Simulation summary

Within hybrid DFT (HSE06), a substitutional H impurity in Ge is found to have a minimum H–Ge interatomic distance in charge state -3 of 1.53 angstrom and a H off-site displacement, q = -3 of 1.16 angstrom. Within r²SCAN+rVV10, H at an interstitial site in orthorhombic GeSe is found to have a minimum H–Ge interatomic distance in charge state +1 of 1.52 angstrom and a minimum H–Ge interatomic distance in charge state -1 of 1.76 angstrom.